Computed values

When O/Ir/Ir/Ni(111) at +4% strain is calculated with PET-MAD (a learned potential), the O adsorption energy at 1/4 ML is -2.86 eV, the O adsorption energy from 1/4 to 1/2 ML is -1.98 eV, the O adsorption energy from 1/2 to 1 ML is 0.0311 eV and the upright O vibration at 1/4 ML is 567 cm⁻¹.

We ran r²SCAN (Psi4) on H₃Si–OH bond insertion by Al(SiH₃) and found that its binding energy of the complex is 51.02 kJ/mol, its insertion barrier is -27.96 kJ/mol and its reaction energy is -198.30 kJ/mol.

When Si migration along the Si⁰–Si²⁺–O path at the Si(001)/SiO₂ interface under +6.0% strain (model B, entry 46, Si–Si = 2.34 Å, ∠Si–O–Si = 150°) is calculated with HSE06 (CP2K, on relaxed structures), the formation energy relative to the atom in crystalline Si is 3.43 eV and the energy change in the hop is 0.0167 eV.

When a Σ3 twist (110) grain boundary in Mo with C in hole 1 is calculated with PET-MAD (a learned potential), the segregation energy per defect is -0.599 eV, the boundary energy is 0.197 J/m² and the excess volume is 0.217 Å.

When Ga for Si in plane 4 (site 1, with 2 Ge and 2 Si as neighbours) at a contact of amorphous Ti0.50(Si,Ge)0.50 on Si0.5Ge0.5, wide sample 7 is calculated with PET-MAD (a learned potential, unrelaxed), the segregation energy from the bulk is -0.000894 eV.

We ran CCSD(T) at the basis limit on H₃Sn–OH bond insertion by SnI₂ and found that its binding energy of the complex is 88.35 kJ/mol, its insertion barrier is 12.73 kJ/mol and its reaction energy is -53.46 kJ/mol.

When oxygen on Ru(0001) at +7% strain is calculated with BEEF-vdW (Quantum ESPRESSO, free layers: 2, k points: 12, layers: 4), the O adsorption energy at 1/4 ML is -3.02 eV and the upright O vibration at 1/4 ML is 398 cm⁻¹.

We ran PET-MAD (a learned potential) on a single P atom hopping along the O-Si⁴⁺-O unit at site 15, with Si-O-Si bond angles of 136° and 155°, in model C of the SiO₂/Si(110) interface and found that its formation energy relative to the atom in crystalline Si is 3.07 eV and its energy change in the hop is 1.11 eV.

When chemisorbed oxygen on Pb/Mg(0001) capped with one monolayer of Mg (+0.8% strain) is calculated with PET-MAD (a learned potential), the O adsorption energy at 1/4 ML is -5.27 eV, the O adsorption energy from 1/4 to 1/2 ML is -5.74 eV, the O adsorption energy from 1/2 to 1 ML is -6.08 eV and the upright O vibration at 1/4 ML is 205 cm⁻¹.

We ran PET-MAD (a learned potential) on a Σ3 twist (110) grain boundary in Mo with S for its roomy atom and its tight atom taken out and found that its segregation energy per defect is -1.03 eV, its boundary energy is 1.10 J/m² and its excess volume is 0.967 Å.

We ran DFT-r2SCAN on the boron impurity occupying silicon site 2 in plane 3, surrounded by 4 Si, at an amorphous Ti₀.₅₀Si₀.₅₀ contact on silicon (sample 26) and found that its volume added by the dopant is -11.8 Å³, its energy left once the dopant is taken out is 0.0015 eV and its volume change left once the dopant is taken out, in size is 0.068 Å³.

When a (202̄1) grain boundary in Ru with interstitial C at site 3 and substitutional C at the tight site is calculated with PET-MAD (a learned potential), the segregation energy per defect is -0.0756 eV, the boundary energy is 0.723 J/m² and the excess volume is 0.799 Å.

When As substituting for Si in atomic plane 1 of the interface between amorphous Ti₀.₅₀(Si,Ge)0.50 and Si₀.₅Ge₀.₅ (site 1, coordinated by 2 Ge and 2 Si, sample 12) is calculated with HSE06 + SOC, the segregation energy from the bulk is -1.23 eV and the shift of the electron barrier is -0.344 eV.

We ran PET-MAD (a learned potential) on Si hopping along CH2(for O)-Si⁴⁺-S(for O) at a Si(001)/SiO2 interface, model A (around 19: Si-O-Si 144° and 155°) and found that its formation energy relative to the atom in crystalline Si is 2.97 eV and its energy change in the hop is 0.478 eV.

When As for Ge in plane 2 (site 2, with 4 Ge as neighbours) at a contact of amorphous Ti0.50Ge0.50 on Ge, sample 1 is calculated with r²SCAN (VASP, relaxed), the segregation energy from the bulk is -0.49 eV, the shift of the electron barrier is -0.249 eV and the volume added by the dopant is 0.842 Å³.

We ran PET-MAD (a learned potential, free layers: 4, layers: 8) on atomic oxygen on a +5% strained Pt(111) surface and found that its O adsorption energy at 1/4 ML is -2.54 eV, its O adsorption energy from 1/4 to 1/2 ML is -1.93 eV, its O adsorption energy from 1/2 to 1 ML is -0.995 eV and its upright O vibration at 1/4 ML is 375 cm⁻¹.

When the O–Si⁴⁺–O migration pathway of C around site 8 at the SiO₂/Si(110) interface (model A, Si–O–Si = 129° and 153°, strain ε = +4.6%) is calculated with r²SCAN (VASP, relaxed, test path: True), the energy change in the hop is -0.544 eV and the migration barrier is 2.02 eV.

When a Σ13(510) W grain boundary with B at interstitial site 1 is calculated with r²SCAN (our DFT code, on a learned potential's structure, lead ang: 30), the specific resistance is 1.073 fΩ m².

We ran PET-MAD (a learned potential) on the O–Si⁴⁺–O migration pathway of Ge around site 4 at the SiO₂/Si(001) interface (model A, Si–O–Si = 126° and 162°, strain ε = -3.6%) and found that its formation energy relative to the atom in crystalline Si is 4.15 eV and its energy change in the hop is 0.596 eV.

When O/Pt(1 ML)/Ir(111) is calculated with r²SCAN (VASP, four layers), the O adsorption energy at 1/4 ML is -0.726 eV, the O adsorption energy from 1/4 to 1/2 ML is -0.179 eV, the O adsorption energy from 1/2 to 1 ML is 0.983 eV, the change in work function at 1/4 ML is 0.36 eV and the upright O vibration at 1/4 ML is 467 cm⁻¹.

When the arsenic impurity occupying silicon site 1 in plane 4, surrounded by 4 Si, at an amorphous Ti₀.₃₃Si₀.₆₇ contact on silicon (sample 4) is calculated with a tunnelling model on r²SCAN (VASP, relaxed), the log10 of the contact resistivity in Ω cm² is -9.54.

We ran r²SCAN (VASP, relaxed, force limit: 0.01, spin orbit: False) on the tin impurity occupying silicon site 1 in plane 4, surrounded by 4 Si, at an amorphous Ni₀.₅₀Si₀.₅₀ contact on silicon (sample 2) and found that its segregation energy from the bulk is 0.172 eV, its shift of the electron barrier is -0.0342 eV and its volume added by the dopant is 7.61 Å³.

When the silver (111) surface with adsorbed O from an O₂ exposure of 30 × 10⁻⁶ Torr·s at 400 K is calculated with kinetic Monte Carlo on the mean of r²SCAN and BEEF-vdW (remark: a saddle wasn't confirmed), the oxygen coverage is 0.00 ML.

We ran PET-MAD (a learned potential) on O hopping along Si⁰-Si²⁺-SiH2(for O) at a thick Si(001)/SiO2 interface, model F (entry 52: Si-Si 2.33 Å, Si-O-Si 155°) at +1.3% strain and found that its energy change in the hop is -0.309 eV and its migration barrier is 2.09 eV.